Au-Ga-Sn compound Au₂Ga₂Sn (P6₃/mmc, hexagonal), (0001) face, 12.8 Å film / HSE06 hybrid DFT / theoretical bandgap energy 0.0 eV
RhPdNiAl (F-43m) / HSE12s / theoretical bandgap energy 0.0 eV
Mg-La-Ir-Au compound Mg₃La₃Ir₂Au (P6̄2m, hexagonal), (101̄0) face, 6.5 Å film / vdW-DF-cx / theoretical bandgap energy 0.0 eV
Ra2TlTaO6 (Fm-3m), (110) surface, 12.0 Å film / HSE12s / theoretical bandgap energy 2.1 eV
Ta-Pd compound Ta₅Pd (P4/mmm, tetragonal), (110) face, 9.3 Å film / HSE06 hybrid DFT / theoretical bandgap energy 0.0 eV
Hf-Zr-Mo-Ir compound HfZrMoIr (F4̄3m, cubic), (110) face, 6.9 Å film / HSEsol+SOC / theoretical bandgap energy 0.0 eV
tin oxide (SnO₂) (P6₂22, hexagonal) / HSE06 hybrid DFT / theoretical bandgap energy 3.8 eV; vs experiment: SnO2 (tetragonal, P42/mnm): band gap 3.6 eV
Zr-Ti-V-Ir compound ZrTiV₃Ir (R3m, rhombohedral) / AM05 / theoretical bandgap energy 0.0 eV
Rb₅H₃Cl₂(010) slab (C2/m, monoclinic), 6.5 Å film / vdW-DF-cx (remark: doubtful: the pseudopotential, basis or grid may have caused an error) / theoretical bandgap energy 3.2 eV
hafnium tin sulfide (Hf₂SnS₆) (P3̄1m, trigonal), ultrathin sheet, 2 layers / rVV10 / theoretical bandgap energy 0.7 eV
Zr₄InSiC₂(112̄0) slab (P6̄m2, hexagonal), 6.6 Å film / r2SCAN meta-GGA / theoretical bandgap energy 0.0 eV
Ti-Nb-Ru compound Ti₃Nb₂Ru₅ (P4/mmm, tetragonal), (101) face, 6.0 Å film / HSE06 hybrid DFT / theoretical bandgap energy 0.0 eV
Mg₂Al₂S₃Te₂ (P3̄m1, trigonal), ultrathin sheet, 1 layer / sX-LDA / theoretical bandgap energy 2.9 eV
strontium magnesium chromium nitride (SrMg₂CrN₄) (Pmn2₁, orthorhombic), (110) face, 8.8 Å film / HISS / theoretical bandgap energy 2.7 eV
ordered LaCuAl₀.₅Ga₂.₅ (Amm2, orthorhombic) / DFT (PBEsol) / theoretical bandgap energy 0.0 eV
V-Mo-Ru compound VMoRu₆ (Amm2, orthorhombic) / HSE06 hybrid DFT / theoretical bandgap energy 0.0 eV